Computed values

formula; case; functional; remark; (+/−) level's depth below the conduction band minimum [eV]
N_O in amorphous In-Ga-Zn-O (In:Ga:Zn = 2:2:1); at an O site originally bonded to Ga at 1.85 Å, Ga at 1.86 Å, In at 2.25 Å; DFT (r2SCAN); "a learned potential made the glass; not checked against measurements, and a related check on crystals missed; the RPA puts such levels lower in energy; one site in one model; includes a lasting rearrangement of the glass"; 0.34